formula  case  functional  remark  result
Co on Si's site near the interface of pseudomorphic Si0.75Ge0.25 on Si(001)  2.1 Å into the Si0.75Ge0.25 from interface 1, at a site bonded to 4 Si, Fermi level at the VBM of Si0.75Ge0.25, against hcp Co and Si  r2SCAN meta-GGA  one site in one model; not converged with the cell's size; not checked against measurements  formation energy, charge state +1 1.93 eV
CH2OH adsorbate on the Ru(10-15) slab with a pre-existing adlayer of 1.8 Cp rings/nm²  slab cell with a surface area of 1.69 nm²  rev-vdW-DF2  this method missed its lab check on clean surfaces  reaction energy to form it from the gases CH4, H2O and H2 0.71 eV
C vacancy near the Al2O3/4H-SiC(0001) interface  1.4 Å into the 4H-SiC from interface 1, the Si face, (0001), of 4H-SiC against Al2O3, at a site bonded to 4 Si, Fermi level at the VBM of 4H-SiC, against graphite  HISS  one site in one model; not checked against measurements  formation energy, charge state 0 4.93 eV; formation energy, charge state -1 8.51 eV; formation energy, charge state -2 11.61 eV
Al(CH3)2 adsorbed on Al-terminated RuAl(100) precovered with 2.5 (EtCp) per nm²  1.61 nm² cell  optB88-vdW//rev-vdW-DF2  the same calculation in rev-vdW-DF2 missed its lab check on clean surfaces; the layer rearranges into a higher form than its reference, and a lower one may exist; an adsorbed state may be short-lived; the search may have missed a lower arrangement of the layer  E_form (ref. Al(s), CH4(g), H2(g)) 1.21 eV
oxygen adatom on (CH3)3CN-precovered molybdenum (321) (3.0 × 10¹⁴ (CH3)3CN per cm²)  slab cell with a surface area of 1.67 nm²  RPBE//rev-vdW-DF2  the same calculation in rev-vdW-DF2 missed its lab check on clean surfaces; the layer has a lower arrangement that the search missed; the search may have missed a lower arrangement of the layer  formation energy with H2O(g) and H2(g) as reference states -1.27 eV
Hf(HF)(NH)F3 adsorbed on the Hf/N-terminated HfN(100) surface  -  RPBE//rev-vdW-DF2  the same calculation in rev-vdW-DF2 missed its lab check  formation energy referenced to solid Hf and gas-phase HF, NH3 and H2 -7.94 eV
hydrogen interstitial defect in a-Ga-Zn-O, Ga/Zn = 1/1  mean over 8 sites with 1 Ga + 1 Zn around the site, Fermi level at the conduction band minimum, against ½H2  HSE06 hybrid DFT  a learned potential made the glass; not checked against measurements  energy of formation at charge -1, taking only the hydride form for charge -1 0.70 eV
atomic H coadsorbed with 10.3 preadsorbed B atoms per nm² on Rh(211)  slab cell with a surface area of 1.07 nm²  rev-vdW-DF2  this method missed its lab check on clean surfaces  energy of formation from H2(g) -0.71 eV; change in adsorbate binding energy from the clean surface (positive = weakened, negative = strengthened) -0.15 eV
O interstitial near the amorphous Al2O3/amorphous InGaZnO4 interface  6.0 Å into the amorphous InGaZnO4 from interface 2, bonded to 2 O at charge +2, bonded to 1 Ga + 3 In + 1 Zn at charge -2, Fermi level at the VBM of amorphous InGaZnO4, against O2 molecules  r2SCAN meta-GGA  one site in one model; includes a wider rearrangement of the stack; not converged with the cell's size; not checked against measurements  formation energy, charge state +2 0.44 eV; formation energy, charge state -2 2.60 eV
interstitial Si near the interface of SiO2 on Si(001) (model 3)  4.2 Å into the amorphous SiO2 from interface 1, bonded to 4 O at charge +2, bonded to 3 O + 1 Si at charge 0, Fermi level at the VBM of Si, against Si  HISS  one site in one model; the defect moves or rebonds away from this site; not checked against measurements  formation energy, charge state +2 3.66 eV; formation energy, charge state +1 3.06 eV; formation energy, charge state 0 3.36 eV
acac adsorbed on Al-terminated Ni2Al3(10-11)  acac: acetylacetonate  rev-vdW-DF2  this method missed its lab check  reaction energy to form it from the gases CH4, H2O and H2 2.10 eV
SiHCl2(ads) on Si-terminated t-WSi2(112) (O precoverage = 14.5 nm⁻²)  slab cell with a surface area of 1.24 nm²  RPBE//rev-vdW-DF2  the same calculation in rev-vdW-DF2 missed its lab check on clean surfaces; the surface itself rearranges; the layer rearranges into a higher form than its reference, and a lower one may exist; an adsorbed state may be short-lived; the layer has a lower arrangement that the search missed; may include a further rebuilding of the surface  reaction energy to form it from the gases HCl, SiH4 and H2 0.22 eV; change in adsorbate binding energy from the clean surface (positive = weakened, negative = strengthened) 2.17 eV
F interstitial in amorphous In-Ga-Zn-O (In:Ga:Zn = 2:2:1)  site where it relaxes to a fluoride ion in the -1 charge state, d(F–Zn) = 2.00 Å, d(F–In) = 2.23, 2.30 Å, EF = EC, μ_F = ½E(F2)  HSE06 hybrid DFT  a learned potential made the glass; not checked against measurements; one site in one model  formation energy of the defect in the -1 charge state -3.85 eV
OH adsorbed on Si-terminated PtSi(011) (axes b < a < c) precovered with 7.6 O per nm²  slab cell with a surface area of 1.58 nm²  r2SCAN+rVV10//rev-vdW-DF2  the same calculation in rev-vdW-DF2 missed its lab check on clean surfaces; the surface itself rearranges; the layer rearranges into a lower form than its reference; may include a further rebuilding of the surface  formation energy with H2O(g) and H2(g) as reference states -1.16 eV; change in adsorbate binding energy from the clean surface (positive = weakened, negative = strengthened) 0.53 eV
interstitial O in amorphous In-Ga-Zn oxide (In:Ga:Zn = 2:1:2)  at a site where it rests at charge 0 as a peroxide ion, with O bonded to Zn at 1.95 Å, In at 2.14 Å, and O bonded to In at 2.17 Å, In at 2.34 Å, Fermi level at the conduction band minimum, against ½O2  DD-PBE0  a learned potential made the glass; not checked against measurements, and a related check on crystals missed; one site in one model  formation energy of the defect in the -2 charge state -1.11 eV
O interstitial near the amorphous Al2O3/amorphous SiO2 interface  2.7 Å into amorphous Al2O3 from interface 1, bonded to 1 Al + 1 Si at charge 0 and to 3 Al at charge -2, EF at the VBM of amorphous Al2O3, vs O2 molecules  HISS  one site in one model; the defect moves or rebonds away from this site; not checked against measurements  formation energy, charge state 0 1.35 eV
fluorine interstitial (F_i) in low-density amorphous InGaZnO4, density 5.24 g/cc  site where it relaxes to a fluoride ion in charge state -1, F coordinated to two Zn atoms at 1.96 and 2.01 Å, EF at the CBM, relative to ½F2  DD-PBE0  a learned potential made the glass; not checked against measurements; one site in one model  formation energy of the defect in the -1 charge state -4.09 eV
Ir(CH2CHCH2)(CH2CHCH)(ads) on Ir(100)  -  RPBE//rev-vdW-DF2  the same calculation in rev-vdW-DF2 missed its lab check  E_form (ref. Ir(s), CH4(g), H2(g)) 5.87 eV
near-interfacial C atom occupying one Si site in a stack of SiO2 on the polar planes of 4H-SiC  1.7 Å into the amorphous SiO2 from interface 1, the Si face, (0001), of 4H-SiC against SiO2, at a site bonded to 4 O, Fermi level at the VBM of 4H-SiC, against graphite and Si  r2SCAN meta-GGA  one site in one model; not checked against measurements  formation energy, charge state 0 6.14 eV
SiH2Cl on the Ni-terminated (100) surface of δ-Ni2Si (axes b < a < c) bearing 5.7 CO species per nm²  slab cell with a surface area of 1.05 nm²  optB88-vdW//rev-vdW-DF2  the same calculation in rev-vdW-DF2 missed its lab check on clean surfaces; the layer rearranges into a higher form than its reference, and a lower one may exist  reaction energy to form it from the gases SiH4, HCl and H2 -1.97 eV; change in adsorbate binding energy from the clean surface (positive = weakened, negative = strengthened) 0.54 eV
interstitial O in amorphous In-Ga oxide (In:Ga = 1:2)  at a site where it rests at charge 0 as a peroxide ion, with O bonded to Ga at 1.95 Å, In at 2.18 Å, and O bonded to In at 2.14 Å, In at 2.15 Å, Fermi level at the conduction band minimum, against ½O2  HSE06 (relaxed in HSE06)  a learned potential made the glass; not checked against measurements, and a related check on crystals missed; one site in one model; includes a lasting rearrangement of the glass  formation energy of the defect in the -2 charge state -1.51 eV
Al(CH3CH(CH2)CH3)2 adsorbed on Al/Cu-terminated η2-CuAl(001) (axes b < c < a)  -  optB88-vdW//rev-vdW-DF2  the same calculation in rev-vdW-DF2 missed its lab check  E_form (ref. Al(s), CH4(g), H2(g)) 3.78 eV
hydrogen at an interstitial site near the junction of orthorhombic-phase HfO2(100) and amorphous SiO2  4.0 Å into the orthorhombic HfO2 from interface 2, bonded to 1 O at charge +1, bonded to 3 Hf at charge -1, Fermi level at the VBM of orthorhombic HfO2, against H2 molecules  HSE06 hybrid DFT  one site in one model; not checked against measurements  formation energy, charge state +1 -2.72 eV; formation energy, charge state -1 5.26 eV
V_O in amorphous In-Ge-O (In:Ge = 5:1 at. ratio)  mean over sites, Fermi level at the conduction band minimum, against ½O2  HISS  a learned potential made the glass; not checked against measurements; some of its traps are shallow in r2SCAN, and may ionise in a larger cell; at some sites another trap is over 1 eV lower  formation energy of the defect in the 0 charge state 3.50 eV